Simulation summary

compound & symmetry & functional & result \\
\hline
VMnB$_{8}$ & P2$_{1}$2$_{1}$2, No. 18 & DFT (PBE) & incompressibility 257 GPa \\
LiCrVCl$_{6}$ & P$\bar{3}$1c, No. 163 & DFT (PBE) & volume per atom 19.9 Å^3/atom \\
Te$_{2}$IBr & C2/m, No. 12 & HSE06 hybrid DFT & computed minimum vertical gap between the valence and conduction bands 1.63 eV \\
cobalt metaborate (CoB$_{2}$O$_{4}$) & Pc, No. 7 & r²SCAN+U & maximum spin polarization of the current over all directions 0.0 %; maximum altermagnetic spin splitting 0.00 eV; average AM spin splitting 0.000 eV; stabilization energy of the best altermagnetic state over the best non-altermagnetic state -7.4 meV per magnetic atom \\
Li$_{7}$Rh$_{7}$B$_{4}$ & Cmmm, No. 65 & DFT (PBEsol) & computed E$_{g}$ 0.00 eV \\
RbNa$_{2}$ScF$_{6}$ & P31c, No. 159 & r2SCAN meta-GGA & volume per atom 15.1 Å^3/atom \\
KTiNbO$_{5}$ & Pnma, No. 62 & r²SCAN+rVV10 & modulus of rigidity 41 GPa; Young's modulus E 106 GPa \\
Ca$_{7}$Mg & Fm$\bar{3}$m, No. 225 & r2SCAN meta-GGA & volume per atom 40.2 Å^3/atom \\